Calculated properties

Interstitial Mo in monoclinic HfO2 (P21/c) (charge +1, spin 1/2, about C1 symmetry, nucleus: Mo with 6 O at 2.10 to 2.23 Å and 3 Hf at 2.58 to 2.70 Å, part of the defect and with the most spin) was studied in hybrid DFT (HSE06), where its atomic spin population (Voronoi partitioning) equals 0.782 electrons, its s-projected spin magnetization within the atom's PAW sphere equals 0.009 electrons, its d-orbital spin population in the atom's PAW sphere equals 0.656 electrons and its f-projected spin magnetization within the atom's PAW sphere equals 0.001 electrons.

The B(Si)–C(N) pair in beta-trisilicon tetranitride (charge -1, spin 1/2, on the N site with 3 Si at a mean 1.73 Å, about Cs symmetry, nucleus: Si with 4 N at 1.71 to 1.75 Å, 4.1 Å from the atom with the most spin, mean of 2 alike) was studied in r²SCAN on HSE06 geometries, where its atomic spin population (Voronoi partitioning) equals 0.002 electrons.

Within PBEsol on HSE06 geometries, the N(O) defect in monoclinic gallia (charge 0, spin 1/2, on the O site with 3 Ga at a mean 1.87 Å, about Cs symmetry, nucleus: Ga with 4 O at 1.83 to 1.86 Å, 3.39 Å from the atom with the most spin, mean of 2 alike) is found to have an atomic spin population (Voronoi partitioning) of -0.001 electrons.

Interstitial B in zinc-blende SiGe (F-43m) (an ordered alloy, charge 0, spin 1/2, about Cs symmetry, nucleus: Ge with 4 Si at 2.41 to 2.47 Å, 3.47 Å from the atom with the most spin) was studied in r²SCAN on HSE06 geometries (remark: this charge is never the stable one), where its atomic spin population (Voronoi partitioning) equals 0.021 electrons.

The Cu(i) defect in alpha-quartz silicon dioxide (P3221) (charge 0, spin 1/2, about C2 symmetry, nucleus: Si with 4 O at 1.64 to 1.71 Å and 1 Cu at 2.33 Å, 2.33 Å from the atom with the most spin) was studied in r²SCAN on HSE06 geometries (remark: this charge is never the stable one), where its atomic spin population (Voronoi partitioning) equals 0.176 electrons.

The Co(Si) defect in diamond cubic elemental silicon (Fd-3m) (charge -1, spin 1, about Cs symmetry, nucleus: Si with 1 Co at 2.31 Å and 3 Si at 2.34 to 2.35 Å, 2.31 Å from the atom with the most spin) was studied in r²SCAN on HSE06 geometries, where its atomic spin population (Voronoi partitioning) equals 0.096 electrons.

Within r²SCAN on HSE06 geometries, the N(O)–H(i) pair in zircon-type hafnium orthosilicate (charge -1, spin 1/2, about C1 symmetry, nucleus: Hf with 8 O at 2.18 to 2.31 Å, with the most spin) (remark: this charge is never the stable one) is found to have an atomic spin population (Voronoi partitioning) of 0.522 electrons.

Al on La's site in hexagonal La2O3 (P-3m1) (charge +1, spin 1/2, about Cs symmetry, nucleus: La with 7 O at 2.35 to 2.74 Å, 2.74 Å from the atom with the most spin, mean of 2 alike) was studied in hybrid DFT (HSE06), where its atomic spin population (Voronoi partitioning) equals -0.005 electrons, its l = 1 component of the spin population in the atom's PAW sphere equals -0.001 electrons and its d-orbital spin population in the atom's PAW sphere equals -0.002 electrons.